{"formula": "electron-induced dipolar dissociation of gaseous CHF₂CHF₂ into F⁻ and CHF₂CHF⁺", "case": "parent molecule: 1,1,2,2-tetrafluoroethane", "xc": "r2SCAN-D4//ωB97X-D3(BJ)", "remark": "not checked against measurements", "thermochemical threshold at 0 K [eV]": 11.03}
{"formula": "electron-impact ion-pair formation from gas-phase AsCl₂(SH) yielding AsCl₂⁺ and SH⁻", "xc": "ωB97M-V//ωB97X-D3(BJ)", "remark": "not checked against measurements", "thermochemical threshold at 0 K [eV]": 8.80}